Simulation summary

compound; symmetry; theory; result
Cs₃Sr₂NpSe₆; C2/m, monoclinic; r2SCAN+rVV10; centre of gravity of the occupied Se 4p states with respect to the top of the valence band -1.27 eV
NbCr; Pm-3m; r2SCAN; "site-projected magnetic moment of Nb -0.39 Bohr magnetons; site-projected magnetic moment of Cr 1.23 Bohr magnetons"